compound, symmetry, case, method, remark, result
the reaction RuCl2(CO)3* → RuCl(CO)3* + Cl* on Ru(0001) precovered with 3.9 CH3 per nm², -, 1.02 nm² cell, harmonic transition-state theory on r²SCAN+rVV10//rev-vdW-DF2, "the same calculation in rev-vdW-DF2 missed its lab check on clean surfaces' barriers; it may split as it lands; may be too fast, as any rise to the separated fragments isn't counted", "200 °C forward rate constant, log10(k/s⁻¹) 11.0; 300 °C forward rate constant, log10(k/s⁻¹) 11.2; 400 °C forward rate constant, log10(k/s⁻¹) 11.3"
alpha-quartz SiO2, P3_221, "zirconium–carbon defect pair (Zr_{Si}–C_{O}), charge +1, spin 1/2, about C1 symmetry, nucleus: Si with 3 O at 1.60 to 1.72 Å and 1 C at 1.82 Å, 1.82 Å from the atom with the most spin", PBEsol on HSE06 geometries, "a lower, rearranged state exists; the isotropic part lacks core polarization", Fermi-contact hyperfine coupling a for silicon-29 17.3 MHz; anisotropic ²⁹Si hyperfine constant b (A∥ = a + 2b) -3.34 MHz
PtClF(CO)2 + HF → PtF2(CO)2 + HCl (gas-phase protonolysis), -, -, ωB97X-D3(BJ), -, "ΔrS(298 K, 1 bar) -3.2 J/(mol K); vibrational zero-point term in ΔrH -3.8 kJ/mol"
periclase (MgO), -, "oxygen interstitial (O_{i}), net magnetization 0 μB (q = 0), 1 μB (q = -1)", DD-r²SCAN, one charge is never the lowest (negative U), (0/-1) thermodynamic transition level above the valence band edge 6.22 eV; (0/-1) thermodynamic transition level below the conduction band edge 2.40 eV
the reaction AlH(CH2CHCH2)* → AlH* + CH2CHCH2* on Al-terminated Ni2Al3(10-11), -, -, harmonic transition-state theory on optB88-vdW//rev-vdW-DF2, "the same calculation in rev-vdW-DF2 missed its lab check on barriers; the saddle has no imaginary mode on a rigid slab; the barrier may be too low, as DFT didn't follow the whole path; the barrier may be far too high, as the path may not begin at the reactant's lowest pose", "200 °C forward rate constant, log10(k/s⁻¹) 6.3; 300 °C forward rate constant, log10(k/s⁻¹) 7.6; 400 °C forward rate constant, log10(k/s⁻¹) 8.6; log10(k_rev/s⁻¹) at 300 °C, per site at unit coverages 4.0"
In2O3 in the amorphous state, -, "In atom (bonded to 6 O; 3.50 Å from the defect) at interstitial H (charge -1; as H on metal; nearest metals In at 1.9 Å, In at 2.8 Å, In at 2.8 Å, In at 3.1 Å and In at 3.5 Å)", r2SCAN, "not checked against measurements; a learned potential made the glass; usually not the lowest form at this charge; without the cell's charged background, about 0.2 eV higher per unit of positive charge; with the core hole its sign may differ", initial-state contribution to the In 1s binding energy shift from the average over In atoms in the defect-free film -0.17 eV; defect-induced initial-state shift in the In 1s binding energy of the same atom -0.09 eV
"near-interface Ge dangling bond (three O neighbours) with an extra H, GeO2 on Ge(111)", -, at a depth of 5.9 Å in amorphous GeO2 from interface 2, r2SCAN, one site in one model; its depth differs with its charge; a lower structure may be missing; not checked against measurements, "Eb vs. free H atom (EF = EV of Ge, positive if bound) 3.48 eV; dissociation energy to release a free H atom with the Fermi level at midgap of Ge (positive if bound) 3.61 eV"
monoclinic ZrO2, -, "oxygen-site fluorine (F_{O}), 3-fold Zr-coordinated O site, mean distance 2.09 Å, total magnetic moment 0 μB for q = +1 and 1 μB for q = 0", HSE06, -, "generalized coordinate change ΔQ, charge states +1/0 1.58 amu^½ Å; largest atom displacement on changing charge state, +1/0 0.18 Å"
SiH2I2* → SiH2I* + I* on Si-terminated NiSi2(111) with 6.1 I nm⁻² preadsorbed, -, in-plane cell area 1.15 nm², RPBE//rev-vdW-DF2, it binds differently on the clean surface, "transition-state energy relative to that on the clean surface, both referenced to the gas phase 1.21 eV"
vacuum-separated ZrO2 (111) slab containing 6 cation planes and constructed from the non-centrosymmetric orthorhombic structure (space group Pca2_1), -, "polar axis c, with 1 × (OH⁻ added on the positive face and H⁺ added on the negative face), doped with 1 Si for Zr per 46 Å² cell, dopants in the outermost cation layer at the polarization's negative face", LDA on r²SCAN+rVV10 geometries, the same calculation in r2SCAN+rVV10 missed its lab check; includes a lasting rearrangement of the host, E_seg(Si) relative to a mid-film site (negative means segregation is preferred) -1.465 eV per Si
clean NiSi(010) slab (Miller indices referred to the Pnma cell with b shortest), -, "N atom (bonded to 2 H and C, and to Si of the surface) of intact adsorbed MeNH2, surface coverage 0.89 nm⁻²", RPBE ΔSCF on r²SCAN+rVV10 geometries, "not checked against measurements; the thin slab distorts; the surface is metastable, as it has a lower form", "core-level N 1s binding-energy shift (relative to N bonded to 2 H and C in gaseous MeNH2, after adding the adsorbate-free surface's work function) 0.46 eV"
zinc-blende GaAs, F-43m, "vacancy–tellurium defect pair (V_{As}–Te_{As}), net magnetization 0 μB (q = +2), 1 μB (q = +1)", DD-r²SCAN, one charge is never the lowest (negative U); such values missed their lab check, vertical emission energy for radiative capture of an electron by the defect in charge state +2 0.26 eV; vertical photoionization energy for electron emission from charge state +1 1.19 eV; vertical emission energy for radiative hole capture at charge state +1 0.16 eV; vertical optical transition energy for hole ionization at q = +2 1.09 eV
Si2H6* + F* → SiH3SiH2* + HF* on Si-terminated TaSi2(10-12) with a F precoverage of 15.7 per nm², -, in-plane cell area 1.53 nm², harmonic transition-state theory on rev-vdW-DF2, this method missed its lab check on clean surfaces' barriers; the surface itself rearranges; the layer rearranges into a lower form than its reference; an adsorbed state may be short-lived; the layer has a lower arrangement that the search missed; the search may have missed a lower arrangement of the layer; may include a further rebuilding of the surface, "log10(k_rev/s⁻¹) at 300 °C, per site at unit coverages -0.2"
Pd dissolved interstitially in a-SiCN:H with 39% H, -, mean over the most stable site of each cell, DD-PBE0 on r²SCAN geometries, not checked against measurements; the glass is a bond-switching model, (+2/0) thermodynamic transition level above the valence band edge 1.49 eV; (0/-1) thermodynamic transition level above the valence band edge 4.47 eV
CH2C(CH2)NCHCHN(ads) on NiAl(100) with Al termination, -, -, RPBE//rev-vdW-DF2, the same calculation in rev-vdW-DF2 missed its lab check, formation energy w.r.t. CH4(g) + NH3(g) + H2(g) 5.51 eV
HfO2, Pca2_1, "polar orthorhombic structure, axes b < c < a", r2SCAN, -, Bader net atomic charge on O with 4 Hf and 3 O nearest neighbours -1.34 e; QTAIM atomic charge of O surrounded by 3 Hf -1.33 e; QTAIM atomic charge of Hf surrounded by 7 O 2.67 e